Simulation summary

We ran r²SCAN on Zr6RhTe2 [P-62m] and found that its heat of formation is -0.7 eV atom⁻¹.
When CrO₆VZr [P4₂nm] is calculated with r2SCAN+U shifted to the HSE06 gap, the calculated absorption onset relative to the band gap is 0.21 eV, the direct absorption edge (α = 10 μm⁻¹) is 2.58 eV, the 589 nm absorption coefficient due to k-conserving transitions is 0.00 per μm and the limiting efficiency of a 0.5-micrometre-thick solar cell based on the direct absorption spectrum is 15.6 %.
We ran r²SCAN on AlGdZn [P6₃/mmc] and found that its cell volume per atom is 21 Å3/atom.
When ruthenium-99 Mössbauer spectra of CrRu [Cmmm] is calculated with r²SCAN, the Ru isomer shift δ (vs. Ru metal) is 0.06 mm/s.
When MnO₁₂Sn₃Sr₄ [Im-3m] is calculated with HSE, the calculated band gap is 3.2 eV.
When Br₆KMgY [P-31c] is calculated with r2SCAN+rVV10, the hole eff. mass (ab plane) is 8.8 m_0 and the mh* (∥ c) is 2.2 m_0.
When Hf3Fe8Sn [R3m] is calculated with r²SCAN, the heat of formation is -0.2 eV atom⁻¹.
We ran r2SCAN+rVV10 on B1 cesium chloride and found that its splitting of the top two valence bands is 0.00 eV.